crystal; space group; system; theory; remark; result; experimental value
Hf1 O4 Zr1; #88; (110) facet, film thickness 7.1 Å; DFT (PBE); -; ionization potential (IP) 5.70 eV; -
Co2 Fe1 Ni1; #123; substitutional Zn on the Ni site (Zn(Ni)), doped with 25% zinc; PW91; -; "density of states within about 0.4 eV of the Fermi energy 0.922 states/eV per atom; spin polarisation in the vicinity of the Fermi level -49.83 %; net spin magnetic moment per cell 24.64 μ_B; maximum site-projected spin moment 2.668 μ_B"; -
Si3As4; P31c; Al substituting for Si (site 2 of 2), 1 in 12; PW91; doubtful: it includes the strain energy of another functional's geometry; substitution energy -0.74 eV; -
face-centered cubic Cu; -; (111) facet, film thickness 4.2 Å; PW91; -; theoretical energy gap 0.00 eV; bulk Cu (Fm-3m): band gap 0 eV (a metal, no gap)
AuPb4; Ccce; -; SevenNet-l3i5 (machine-learned potential); -; enthalpy of formation -0.06 eV per atom; -
Laves phase CsBi₂; #227; substitutional Sb on the Bi site (Sb(Bi)), 1 of 16 replaced; DFT (r2SCAN); -; "lattice constant a 9.738 Å; ⟨dNN⟩ (dopant site, 6-fold coordination) 3.423 Å; change in average atomic volume -0.619 %"; -
Al4 As2 Ga1 In1 P4; #5; neutral Ga self-interstitial (Gaᵢ), 48 atoms per supercell; PBEsol+D3(BJ); -; "theoretical largest spacing between adjacent energy levels near the Fermi level 0.565 eV; theoretical E_gap (HOMO-LUMO) 0.000 eV"; -
Al2Cu; C2/m; (001) surface, 13.5 Å film; DFT (PBE); -; density of states within about 0.2 eV of the Fermi energy 0.324 states/eV per atom; -
PtNiSi2; Pmn21; Zn substituting for Ni, 1 in 8; vdW-DF2; -; density of states within about 0.4 eV of the Fermi energy 0.306 states/eV per atom; -
MgZnAsCl; P3m1; sheet, 3 layers; DFT (LDA); -; theoretical energy gap 0.00 eV; -
Ru3IrO8; P2/m; -; MACE-MPA-0 (machine-learned potential); -; enthalpy of formation -1.12 eV per atom; -
As1 Ga1 In1 P1; #156; (112̄0) facet, film thickness 6.2 Å; DFT (PBE); -; "mean nearest-neighbour distance 2.440 Å; film thickness t from the outermost nuclear positions 4.586 Å; shortest nearest-neighbor distance 2.329 Å"; -
2H-MoS2; P63/mmc; As substituting for S, under +1.5% of biaxial strain in the (0001) plane, 1 in 16; DFT (LDA); doubtful; theoretical largest spacing between adjacent energy levels near the Fermi level 0.339 eV; -
Pb2 S1 Se1; #31; (100) facet, film thickness 6.4 Å; DFT (LDA); doubtful: it includes the strain energy of another functional's geometry; surface energy γ 0.58 J/m^2; -
Ca1 Ge1 Si1; #160; -; r²SCAN+D3(BJ); -; "density of states within about 0.2 eV of the Fermi energy 0.185 states/eV per atom; ⟨vF⟩ 4.144 10⁵ m/s"; -
Se1 Ti1; #62; (001) facet, film thickness 9.4 Å; DFT (r2SCAN); -; WF 3.98 eV; -